Mg3Cd2ZnTe6 [P-4m2, No. 115], uniaxial strain ∥ [001]: +0.5% | HSE12s | computed electronic band gap 2.39 eV
Mn5CoNi [R3m, No. 160] | PET-OMat-S (machine-learned potential) | V/N 10.9 Å^3/atom
Lu2OS2 [P21/c], at 5 GPa | PBEsol (remark: doubtful) | electron effective mass 1.46 m₀
Nb6CuAsP [P-6] | OFR2 | electronic DOS in a window of about ±0.2 eV centered on the Fermi energy 0.893 states/eV per atom
RuCoNi2 [Imm2], +1.5% uniaxial strain along [001], other dimensions held | r2SCAN | electronic DOS in a window of about ±0.2 eV centered on the Fermi energy 0.915 states/eV per atom | average band velocity magnitude at EF 2.938 10⁵ m/s | electron spin polarization in an energy window around EF -54.53 % | max. atomic spin moment ms 1.896 μB
Na2HgSnS2Te2 [Fmm2, No. 42] | PET-MAD-S 1.6 (machine-learned potential) | polycrystalline shear modulus in the Voigt-Reuss-Hill approximation 6.68 GPa | Young's modulus E in the Hill approximation 18.55 GPa | Poisson's ratio (Voigt–Reuss–Hill average) 0.389 | isotropic aggregate VP 2.899 km/s | speed of sound (shear waves, polycrystal) 1.234 km/s | Debye temperature ΘD from the average sound velocity 130.2 K
TiVO4 [Pmc2_1, No. 26] | LDA | electronic DOS in a window of about ±0.4 eV centered on the Fermi energy 0.492 states/eV per atom | electron spin polarization in an energy window around EF 59.01 % | max. atomic spin moment ms 0.901 μB
IrNi3Ti6Al2 [P3m1] | AM05 | net magnetic moment μ 0.00 Bohr magnetons per atom
Pd3Co5 [Pmm2, No. 25] | MACE-MPA-0 (machine-learned potential) | polycrystalline shear modulus in the Voigt-Reuss-Hill approximation 73.26 GPa | Young's modulus E in the Hill approximation 192.8 GPa | Poisson's ratio (Voigt–Reuss–Hill average) 0.316 | isotropic aggregate VP 5.227 km/s | speed of sound (shear waves, polycrystal) 2.711 km/s | Debye temperature ΘD from the average sound velocity 386.4 K
carbon disulfide [P4_2/mnm, No. 136], 0.5 GPa | HSE06 | computed direct band gap 3.623 eV
ruthenium monosilicide [Fm-3m, No. 225] | rSCAN (remark: doubtful: it includes the strain energy of another functional's geometry) | structural energy difference relative to the P4/nmm form 529.1 meV/atom
LaC2 [Fm-3m], on the lattice of LaN2 | PBEsol | electronic DOS in a window of about ±0.2 eV centered on the Fermi energy 0.866 states/eV per atom | average band velocity magnitude at EF 5.145 10⁵ m/s
W2MoS4Te2 [Cm, No. 8], uniaxial strain ∥ [010]: -2% | rev-vdW-DF2 | harmonic mean of the directional hole effective masses 0.969 m₀ | strain energy 5.016 meV/atom | uniaxial tensile stress (negative in compression) -3.940 GPa
MoVSi [Pnma, No. 62] | mBEEF (remark: doubtful: it includes the strain energy of another functional's geometry) | heat of formation -0.39 eV/atom
MgCu4P2 [R-3m, No. 166], uniaxial strain ∥ [11-20]: -2% | SevenNet-0 (machine-learned potential) | V/N 13.8 Å^3/atom
CoMn2NbO6 [P1, No. 1] | r2SCANh | net magnetic moment μ 0.20 Bohr magnetons per atom